Task: estimate the r2SCAN result for the (120) surface of WMoTeSe3 (Pmn21).
Answer: E_surf 0.97 J m⁻²

Task: estimate the r2SCAN result for a (221)-oriented GaNbMn2 surface (Cmcm).
Answer: E_surf 1.85 J m⁻²

Task: estimate the PBEsol result for a (010)-oriented Y4Ca5Ge10 surface (Cmmm).
Answer: E_surf 0.54 J m⁻²

Task: estimate the r2SCAN result for the (210) surface of Ag5Ta4O12 (F-43m) (remark: perhaps lowered by a distortion).
Answer: E_surf 0.73 J m⁻²

Task: estimate the r2SCAN+rVV10 result for a (001)-oriented TiLi3NaTeSe3 surface (P212121).
Answer: E_surf 0.39 J m⁻²

Task: estimate the r2SCAN result for a (212)-oriented Rh2CoTi surface (P4/mmm).
Answer: E_surf 2.45 J m⁻²

Task: estimate the r2SCAN+rVV10 result for a (01-1)-oriented Nb2ZrCl6 surface (P-1).
Answer: E_surf 0.28 J m⁻²

Q: What does r2SCAN give for the (001) surface of SrAl2ThO6 (P4/nbm)?
A: The E_surf is 1.37 J m⁻².

Task: estimate the r2SCAN result for the (105) surface of V3W2Re2Os2Al (I4/mmm).
Answer: E_surf 3.60 J m⁻²

Q: What does r2SCAN give for a (111)-oriented MoTaB3 surface (Cmcm)?
A: The E_surf is 2.37 J m⁻².

Q: What does r2SCAN give for a (21-1)-oriented Cr4LiN5 surface (P-1)?
A: The E_surf is 1.16 J m⁻².

Task: estimate the r2SCAN result for a (311)-oriented GaHfNi2 surface (Fm-3m) (treated as non-magnetic).
Answer: E_surf 2.16 J m⁻²